DFT results

Compound; Space group; System; Functional; Result; measured
trigonal C1 Eu1 O1 Si1; P3m1; -; PBE+U; "density of states within about 0.2 eV of the Fermi energy 0.715 states/eV per atom; Fermi velocity averaged over the Fermi surface 2.072 10⁵ m/s; spin polarisation near the Fermi level 62.36 %; maximum local spin moment 6.493 Bohr magnetons"; -
h-BN; -; +1.5% isotropic strain within the (0001) plane; rev-vdW-DF2; calculated Eg 3.41 eV; unstrained BN (hexagonal, P63/mmc): band gap = 6.0 eV (direct)
Sr3GaNbO7; I4mm; -2% biaxial strain in the (001) plane; GGA-PBEsol; "energy difference ΔE with respect to the unstrained lattice 8.897 meV per atom; average in-plane normal stress (+ tensile, − compressive) -5.202 GPa"; -
trigonal ordered CdS0.75Se0.25; P3m1; -; GGA-PBEsol; calculated Eg 0.62 eV; -